Calculated properties

When the In-N pair (In_Sn–N_O) in rutile tin(IV) oxide (charge state +4, C1 symmetry) is calculated with PBEsol at r2SCAN's lattice, the mean N–O distance (defect N to 2 O neighbours) is 1.271 Å.